Computed values

We ran GGA-PBEsol on Gd2BiO2 (I4/mmm) (+2% biaxial strain in the (001) plane, other dimensions held) and found that its mean distance to the nearest neighbour is 2.529 Å, its shortest distance from O to its first shell of neighbours is 2.262 Å and its longest distance from O to its first shell of neighbours is 2.262 Å.
When Ag9Al5Zn (#146) is calculated with r²SCAN, the density of states within about 0.4 eV of the Fermi level is 0.288 states/eV per atom.
When KLuTe4 (#125) is calculated with r²SCAN (remark: doubtful: the gap is so narrow that the bands may be inverted), the hole mass (harmonic mean over directions) is 0.359 m_e.
We ran r²SCAN on Au2V (#191) (remark: not the ground state; doubtful; without LO-TO splitting) and found that its top optical phonon is 178 cm⁻¹.